Calculated properties

amorphous oxide of In and Ga in the atomic ratio 3:1, O atom (bonded to 3 In and 1 Ga; 2.70 Å from the defect) at interstitial H (charge -1; as a hydroxyl; nearest metals In at 2.4 Å, In at 2.6 Å, In at 2.8 Å, In at 2.8 Å and In at 3.5 Å)
functional: HSE06 on r²SCAN geometries
remark: such values missed their lab check; a learned potential made the glass; it may ionize in a larger cell; metals trap two of the electrons, and in HSE06 such forms are almost never as stable as charge +1; includes a lasting rearrangement of the glass
C_Q (e²qQ/h) of ¹⁷O: 3.00 MHz

rutile SnO2 (space group P42/mnm), C on O's site, net spin 0 μB at charge +4 and 1 μB at charge +3, in a metastable form at charge +4 and +3
functional: HISS
remark: it has rearranged away from the named sites; one charge is never the lowest (negative U); the same atoms are lower as another defect; an unsure charge correction; such values missed their lab check
vertical defect-to-conduction-band transition energy, initial charge +3: 3.01 eV
vertical luminescence energy for valence-band hole capture, initial defect charge +3: 1.04 eV

the reaction AlH(CH3)2* → Al(CH3)2* + H* on Al-terminated Al3Ta(110) precovered with 7.2 Br per nm², 1.4 nm² cell
functional: RPBE//rev-vdW-DF2
remark: the layer has a lower arrangement that the search missed; the barrier may be too high, as the path starts above the reactants' lowest state; the saddle has no imaginary mode on a rigid slab; the surface itself rearranges; counts from the reactant's rearranged layer; the top may be too high, as its layer is in a higher form than the reactant's; may include a further rebuilding of the surface; it binds differently on the clean surface
transition-state energy relative to that on the clean surface, both referenced to the gas phase: 1.74 eV

GaAl$_7$N$_8$ (space group No. 8), Ca incorporated on the Al sublattice (Ca$_{Al}$), ordered alloy, Wyckoff position 2a, coordinated by 4 N at an average distance of 1.90 Å
functional: DD-RSH-CAM
remark: a charge may not be stable; a lower state may be missing; this method missed its lab check
E(2+/+) - E$_{VBM}$: 0.10 eV
E$_{CBM}$ - E(2+/+): 5.89 eV

α-cristobalite SiO2(101) with 4.9 single silanols per nm², band of the O-H stretch of hydrogen-bonded OH bonded to Si (the 2nd highest in wavenumber of 3 such; one mode per cell) at the reacting site after the step O-SiMe3* + Sn(NMe2)4 → O-Sn(NMe2)3* + SiMe3(NMe2) (earlier: SiMe3(NMe2) binds at O-H and loses NMe2 as HNMe2), 1.6 nm² cell
functional: rev-vdW-DF2
remark: not checked against measurements; the product may have lower forms
infrared intensity per cell for polarization perpendicular to the surface: 290 km/mol

amorphous ZrF$_4$, reaction Zr(hfac)3* + F* → Zr vacancy + ZrF(hfac)3(g) at a top Zr atom (originally bonded to 6 F), in-plane supercell area: 1.39 nm2
functional: RPBE//r²SCAN+rVV10
remark: not checked against measurements; a state may be metastable; crowded by its periodic images; one site of one small amorphous model
etch product desorption energy: -2.71 eV

aqueous conversion of [Ce(HO2)(O2)(H2O)5]⁺ (capped square antiprismatic, singlet, ligand bound by 3 O and 1 OH, protonated at coordinated O) to [Ce(HO2)(O2)(H2O)4]⁺ (dodecahedral, singlet, ligand bound by 3 O and 1 OH, protonated at coordinated O), balanced by liquid water; ligand, in any protonation state: peroxide
functional: ωB97M-V/SMD//B3LYP-D4 with 12 explicit outer waters and a learned potential's vibrations
remark: not checked against measurements; unsure by about 10 kJ/mol
change in standard Gibbs free energy at 25 °C: 0.0 kJ/mol

transfer of an H atom from adsorbed Mo((CH$_3$)$_3$CN)2(N(CH$_3$)$_2$)2 to the Mo(110) surface, giving Mo((CH$_3$)$_3$CN)2(CH$_3$NCH$_2$)(N(CH$_3$)$_2$)* + H*, with 14.3 Si atoms per nm² already adsorbed, periodic surface cell of 1.75 square nanometres
functional: rev-vdW-DF2
remark: this method missed its lab check on clean surfaces' barriers; the clean surface's cell may differ in width
transition-state energy relative to that on the clean surface, both referenced to the gas phase: 3.84 eV

amorphous phase of In-Ga-Zn-O with 4:2:3 cation stoichiometry, Ga atom (bonded to 4 O; 3.80 Å from the defect) at an O vacancy holding one H (charge -1; as H on metal; the missing O was bonded to 1 In, 1 Ga and 2 Zn; nearest metals Ga at 1.7 Å, Zn at 1.9 Å, Zn at 1.9 Å, In at 2.6 Å and Ga at 3.2 Å)
functional: HSE06 on r²SCAN geometries
remark: such values missed their lab check; a learned potential made the glass; metals trap two of the electrons, and in HSE06 such forms are almost never as stable as charge +1
⁷¹Ga quadrupole coupling constant (C_Q): 17.9 MHz

t-Hf$_{0.5}$Zr$_{0.5}$O$_2$ (101) slab in vacuum (P42/nmc, 5 cation layers), indexed using lattice parameters 3.6, 3.6 and 5.2 Å, Hf planes alternating with Zr planes, 1 exchange(s) of type O → 2 Cl per 45 Å² on each of the two surfaces
functional: r²SCAN on r²SCAN+rVV10 geometries
remark: not checked against measurements; the bare film is only metastable
ΔE$_{rxn}$ per O exchanged for 2 Cl (clean-slab reference, HCl consumed, H$_2$O formed, negative if favored): -2.072 eV

clean (110) surface of InSb, reaction AsH3(g) → AsH2* + H* (dissociative adsorption; AsH2 goes to the In atom and H to the Sb atom) at two bonded surface atoms (bare In and bare Sb), 1.80 nm² simulation cell
functional: rev-vdW-DF2//r²SCAN+rVV10
remark: r2SCAN+rVV10 missed its lab check on barriers
surface reaction barrier from the adsorbed reactant, E$_{act}$: 1.09 eV
saddle-point energy relative to the separated reactants: 0.66 eV
reverse barrier: 0.75 eV

WF$_6$ adsorbed on Si-terminated tetragonal WSi$_2$(112) precovered with 4.8 CH$_3$ per nm², periodic surface cell of 1.24 square nanometres
functional: optB88-vdW//rev-vdW-DF2
remark: the same calculation in rev-vdW-DF2 missed its lab check on clean surfaces; it binds differently on the clean surface
adsorption energy relative to that on the clean surface (positive = destabilized): 0.48 eV

beryllium telluride (space group No. 216), [100] tensile deformation with full transverse and shear relaxation
functional: r2SCAN
remark: past the first instability in r2SCAN
transverse strain along [010] at 30% tensile strain: -3.6 %
transverse strain along [010] at 32.5% tensile strain: -3.6 %
transverse strain along [010] at 35% tensile strain: -3.5 %
transverse strain along [010] at 37.5% tensile strain: -3.5 %
transverse strain along [010] at 40% tensile strain: -3.3 %
transverse strain along [010] at 42.5% tensile strain: -3.2 %

non-crystalline SiO$_2$ on rutile SnO$_2$(101), Si atom (bonded to 4 O at 1.58 to 1.68 Å; 0.7 Å into the amorphous SiO2 from the interface) in a stack
functional: PBEsol ΔSCF on HSE06 geometries
remark: atoms' shifts narrowly missed their lab check; one small model of the interface; the frozen core made Si's shifts 12% too large in test molecules
Si 2p XPS peak shift towards higher binding energy from the average position inside the amorphous SiO$_2$: -0.51 eV
Si 2p BE shift due to initial-state effects, relative to the average BE inside the a-SiO$_2$ layer: -0.01 eV
final-state part of the Si 2p CLS (vs. a-SiO$_2$ interior mean): -0.50 eV

hydroxyl-covered (0001) face of alpha-Al$_2$O$_3$ with 15.3 bridged OH groups/nm², band of the O-H stretch of OH bonded to two Al (the lower in wavenumber of 2 such; one mode per cell) at the reacting site before the step O-H* + RuCp2 → O-Ru(C5H5)* + CpH, slab model with a cell area of 1.4 nm²
functional: r²SCAN+rVV10
average interatomic distance in the bonds that stretch: 0.961 Å
axial component of the bond's Cartesian interatomic force constant: 49.2 eV/Å²

a-HfAl$_2$O$_5$, reaction Hf-O + NH3 → Hf-NH2 + H-O of one molecule with one Hf-O bond, attack at the Hf of one HfO6 unit, on a typical 2.12 Å bond whose leaving O is linked to 2 Al and 1 Hf at 117° and 132° to it
functional: PBE0-D3(BJ) on r²SCAN+rVV10 geometries
remark: a learned potential made the glass
calculated E$_g$ (Γ point, unreacted cell without the molecule): 6.58 eV
calculated cell bandgap at the Γ point with the molecule adjacent, prior to reaction: 6.68 eV

N incorporated interstitially just under the mixed Si–Ti termination of Ti$_5$Si$_3$(0001), energetically most favourable site 2.15–4.3 Å into the slab, at 2.1 N atoms per square nanometre
functional: rev-vdW-DF2
perpendicular height of nitrogen measured from the outermost atoms of the clean surface: -3.86 Å
distance between N and the closest Ti atom: 2.13 Å
q$_{Bader}$(N): -1.71 e

gas-phase addition reaction of MoOCl$_4$ with HBr giving Mo(OH)BrCl$_4$
functional: ωB97M-V//ωB97X-D3(BJ)
remark: not checked against measurements
heat of reaction ΔH at 298 K: 88.1 kJ/mol
molar Gibbs energy change on reaction at 100 °C and a pressure of 1 bar: 139.3 kJ/mol
molar Gibbs energy change on reaction at 200 °C and a pressure of 1 bar: 153.4 kJ/mol
molar Gibbs energy change on reaction at 300 °C and a pressure of 1 bar: 167.5 kJ/mol
molar Gibbs energy change on reaction at 400 °C and a pressure of 1 bar: 181.4 kJ/mol

wurtzite AlN (space group P63mc), Ge on Al's site next to O on N's site, charge +1, spin 1/2, about Cs symmetry, nucleus: N with 1 Ge at 1.90 Å and 3 Al at 1.90 to 1.93 Å, 1.9 Å from the atom with the most spin
functional: PBEsol on HSE06 geometries
remark: this charge is never the stable one
¹⁴N isotropic hyperfine coupling constant: 28.7 MHz
axial part b of the ¹⁴N hyperfine interaction (A∥ = a$_{iso}$ + 2b): 5.20 MHz
C$_Q$(¹⁴N): 1.74 MHz
atomic spin population (Voronoi partitioning): 0.107 electrons

elemental silicon, substitutional S atom complexed with a substitutional Se atom (S$_{Si}$–Se$_{Si}$), net spin moment: 0 μB for charge +2, 1 μB for charge +1
functional: HSE06
remark: such barriers missed their lab check, and real ones can be far lower
Marcus electron-capture barrier, q = +2: 1.35 eV

rocksalt-structured AlN with 16.7% of its cation sites taken by Li and 16.7% by Ta, no applied stress, one SQS realization with cell contents Al$_{32}$Li$_8$Ta$_8$N$_{48}$
functional: LDA
remark: not checked against measurements
lattice parameter a: 4.107 Å

bixbyite yttrium sesquioxide, Si incorporated on the Y sublattice complexed with an O-site vacancy (Si$_{Y}$–V$_{O}$), charge 0, spin 1/2, on the Y site with 6 O at a mean 2.28 Å, about C1 symmetry, nucleus: O with 3 Y at 2.17 to 2.20 Å, 3.36 Å from the atom with the most spin
functional: PBEsol on HSE06 geometries
remark: this charge is never the stable one
isotropic hyperfine interaction with the oxygen-17 nucleus: -5.24 MHz
anisotropic ¹⁷O hyperfine coupling constant b (A∥ = a + 2b): -1.36 MHz
electric quadrupole interaction constant eQV_zz/h of O-17: 0.65 MHz
atomic spin population (Voronoi partitioning): 0.020 electrons

rutile TiO2 (space group P42/mnm), Ir on Ti's site, net spin 2 μB at charge +3 and 3 μB at charge +2
functional: DD-r²SCAN
remark: the spin is unsure; depends on the cell's size; the host also self-traps holes; such barriers missed their lab check, and real ones can be far lower
classical barrier for hole capture at charge state +2 (configuration-coordinate diagram): 0.01 eV
ΔE$_b$ for h⁺ capture (Marcus), initial charge state +2: 0.01 eV

clean Au(111) surface after uptake of 3.4 F atoms/nm², in-plane supercell area: 0.87 nm2
functional: r²SCAN+rVV10
n$_{bb}$,broken per simulation cell: 0

the aqueous cleavage of the Si-O bond of Si(OH)2F-OH by H2F3⁻, 3 further explicit waters, etchant at 1 mol/L, associative path
functional: ωB97M-V/C-PCM//B3LYP-D4
remark: this method missed its lab check; the change with temperature is unreliable
lg(k/s⁻¹) per bond from Eyring theory at 80 °C and c(etchant) = 1 mol/L: 6.3

amorphous phase of In-Ga-Zn-O with 4:1:1 cation stoichiometry, O atom (neighbours In at 2.07 Å (which has 5 O), In at 2.14 Å (4 O), In at 2.20 Å (6 O); 2.36 Å from the defect) at an O vacancy (charge +2; the missing O was bonded to 4 In; nearest metals In at 2.2 Å, In at 2.5 Å, In at 2.5 Å, In at 2.6 Å and In at 3.1 Å), broadened by 1 eV, energy scale aligned to the experimental peak of ZnO
functional: LAK with a full core hole on r²SCAN geometries
remark: not checked against measurements; a learned potential made the glass
O K-edge XANES peak height (absolute cross section, peak 1 of 4): 1.04 Mb
cross section at the 2nd of 4 maxima in the O K-edge NEXAFS: 0.58 Mb
peak absorption cross section σ$_{peak}$ at the oxygen K edge (3rd peak out of 4): 0.73 Mb
O K-edge XAS peak cross-section (peak 4 of 4): 0.48 Mb

CH$_2$N(CH$_2$)CH$_2$CH$_2$N_ads → CH$_2$CH$_2$N(CH$_2$)CH$_2$_ads + N_ads on aluminum-terminated Ni$_2$Al$_3$(10$\bar{1}$1)
functional: optB88-vdW//rev-vdW-DF2
remark: the same calculation in rev-vdW-DF2 missed its lab check
E$_a$ from the adsorbed reactant: 1.27 eV

gaseous LaEt2(NH2), name: amidodiethyllanthanum
functional: B2GP-PLYP-D3(BJ)//ωB97X-D3(BJ)
remark: not checked against measurements
first vertical ionization energy: 7.46 eV
adiabatic IE: 6.47 eV
adiabatic electron affinity (EA_a): 0.30 eV
vertical electron detachment energy of the anion: 0.57 eV

Si$_2$H$_6$(ads) → SiH$_3$SiH$_2$(ads) + H(ads) on Si-terminated PtSi(011), axes b < a < c, at an F precoverage of 5.1 nm⁻², periodic surface cell of 1.58 square nanometres
functional: harmonic transition-state theory on r²SCAN+rVV10//rev-vdW-DF2
remark: the same calculation in rev-vdW-DF2 missed its lab check on clean surfaces' barriers; any barrier to entering the layer is left out
log10(reaction probability per collision from the gas) at 300 °C, site blocking by the layer ignored: -3.0

rhombohedral barium metatitanate, W incorporated on the Ba sublattice (W$_{Ba}$)
functional: DD-RSH-CAM
remark: this charge state isn't settled
distance between W and its nearest neighbor O in the +4 charge state: 1.67 Å
W displacement from the ideal lattice site, charge state +4: 1.10 Å
distance between W and its nearest neighbor O in the +3 charge state: 1.68 Å
W displacement from the ideal lattice site, charge state +3: 1.01 Å
distance between W and its nearest neighbor O in the +2 charge state: 1.88 Å
W displacement from the ideal lattice site, charge state +2: 1.35 Å

cubic diamond (carbon), substitutional Pd atom (Pd$_{C}$), charge -1, spin 3/2, about Td symmetry, nucleus: C with 4 C at 1.54 to 1.56 Å, 2.96 Å from the atom with the most spin, mean of 12 alike
functional: r²SCAN on HSE06 geometries
atomic spin population (Voronoi partitioning): 0.019 electrons

cobalt monoaluminide (space group No. 221), phosphorus trapped by the cobalt vacancy, P coordinated by 8 Al and 6 Co, vacancy formation energy included, P from PH$_3$ releasing H$_2$, removed Co referenced to elemental Co
functional: r²SCAN+rVV10 on rescaled r²SCAN geometries
remark: not checked against measurements; run without spin, though r2SCAN would give the crystal moments
energy of solution ΔE$_{sol}$ (ZPE not included): 2.53 eV
solution energy E$_{sol}$ with r²SCAN ZPE: 2.34 eV